Within r2SCAN+rVV10, glassy GeTeSe (atomic ratio Ge:Te:Se = 5:88:7) (remark: a learned potential made the glass) is found to have a harmonic heat capacity (500 K) of 0.203 J/(g K) and a harmonic heat capacity (600 K) of 0.204 J/(g K).
amorphous 46HfO$_{2}$-36SiO$_{2}$-18ZrO$_{2}$ (mol%) was studied in r²SCAN (remark: a learned potential made the glass), where its static dielectric constant equals 12.201.
Within r2SCAN+rVV10, glassy Si₂₀.₁Al₁₁.₁P₃.₅O₆₅.₄ (remark: a learned potential made the glass) is found to have a harmonic heat capacity (100 K) of 0.261 J/(g K), a harmonic heat capacity (150 K) of 0.416 J/(g K), a harmonic heat capacity (200 K) of 0.547 J/(g K), a harmonic heat capacity (250 K) of 0.657 J/(g K), a harmonic heat capacity (300 K) of 0.748 J/(g K) and a harmonic heat capacity (400 K) of 0.886 J/(g K).
Within r2SCAN with HSE06's shift, glassy Hf₁₉.₂Si₈.₁Zr₄.₄Al₂O₆₆.₃ (remark: a learned potential made the glass) is found to have a computed Tauc gap of 5.599 eV and a refractive index at 633 nm of 1.929.